Calculated properties

crystal; space group; system; functional; calculated band gap [eV]
cubic CdSrNa2Cl6; Fm-3m; -; optB88-vdW; 3.54
triclinic PbSnGe2Si8; P1; biaxially strained by -1.2% in the (010) plane; HSE06; 0.64
orthorhombic AlVZr2N2; Imm2; using the Ti2VAlN2 cell parameters; PBEsol; 0.00
monoclinic SnIn4O8; C2/m; under uniaxial strain of -2.4% in the [001] direction, other dimensions fixed; DD-RSH-CAM; 4.27
monoclinic CdZn3O2S2; C2; -; SCAN0; 3.07
tetragonal In3Pd2Rh; P4/mmm; -; r²SCAN; 0.00
monoclinic K2TlCsI4; P2/m; -; PBEsol; 3.32
tetragonal Tl2CuAgTe4; I-4; -; HSE06; 0.00
tetragonal InCuSiSe4; I-4; using the CuGaSiSe4 cell parameters; DD-r2SCANH; 2.45
orthorhombic ZnHg3Se2Te2; Pmm2; -; HSE06; 0.30
rhombohedral GaCd2Au; R3m; -; MS-PBEl; 0.00
trigonal Cd2SnSSe2; P3m1; -; LDA+SOC; 0.00
monoclinic Sn2AuAg3Pd6; Cm; -; PBEsol+DMFT; 0.00
rhombohedral IrKS2; R-3m; -; LDA; 0.00
tetragonal In2Au2ZrScMg2; P-4m2; -; HSE06; 0.00
trigonal Mo2ScInO8; P-3m1; -; BLYP; 3.19